* Y2ScN3(11-20) in P-3m1, 10.0 Å film: PBEsol calculated smallest direct gap 0.694 eV
* TaNiAl2(110) in P4/mmm, 6.0 Å film: LDA calculated band gap 0.00 eV
* Ca3Zn11 in Immm: PBEsol volume 17.6 Å³ per atom
* MgCdTe2 in R3m, substitutional Ga impurity at the Mg site (site 1 of 2), 1 in 8: r2SCAN substitution energy 2.24 eV
* Sr4O3 in P-43m: r2SCAN (remark: doubtful: two programs disagree under PBEsol) formation energy -2.37 eV per atom
* Ag5Cu4(010) in Fmm2, 5.9 Å film: PET-OMat-S (machine-learned potential) surface energy 0.90 J/m²
* TbPd2Sn in Fm-3m: PBEsol density of states within about 0.2 eV of the Fermi level 2.184 states/eV per atom, mean Fermi velocity 1.265 10⁵ m/s, spin polarisation near the Fermi level -75.74 %, largest spin moment on one atom 5.896 μB
* Zr2TaFe in P4mm, (110) surface, 8.8 Å film: PBEsol surface energy 1.89 J/m²
* Fe2CoPd9 in P4/mmm, substitutional Pt impurity at the Pd site (site 1 of 4), 1 in 36: PBEsol density of states within about 0.4 eV of the Fermi level 1.140 states/eV per atom, spin polarisation near the Fermi level -53.00 %, net spin moment of the cell 45.76 μB, largest spin moment on one atom 3.288 μB
* La3RuSn(010) in P21/m, 7.2 Å film: EV93 work function 1.91 eV
* ordered chalcopyrite ZnSnP2, substitutional Mg impurity at the Sn site, 1 in 10: LDA+U largest spin moment on one atom 0.001 μB
* Au4In in C2/m, neutral antisite Au on the In sublattice, 30-atom cell: r2SCAN density of states within about 0.4 eV of the Fermi level 0.300 states/eV per atom